{"compound": "Fe2Rh4InAl", "space_group": "P4/mmm", "method": "r2SCAN", "real part of the dielectric function at 633 nm": 8.4, "ε2 at 633 nm": 28}
{"compound": "rhombohedral Li₃Ce₃InS₈", "space_group": "R3̄m, No. 166", "method": "r2SCAN", "heat of formation [eV/atom]": -1.77}
{"compound": "tetragonal Sr₂LaPt₄Ga₃", "space_group": "P4̄m2, No. 115", "method": "r2SCAN", "Im ε_inter at ħω = 0.5 eV": 61, "Im ε_inter at ħω = 0.75 eV": 42, "Im ε_inter at ħω = 1 eV": 25, "Im ε_inter at ħω = 1.25 eV": 23, "Im ε_inter at ħω = 1.5 eV": 23, "Im ε_inter at ħω = 2 eV": 13}
{"compound": "monoclinic trisodium hexafluoromanganate", "space_group": "P2₁/c, No. 14", "method": "r2SCAN+U", "Bader partial charge averaged over Na sites [e]": 0.91, "Bader partial charge averaged over Mn sites [e]": 2.04, "Bader partial charge averaged over F sites [e]": -0.79}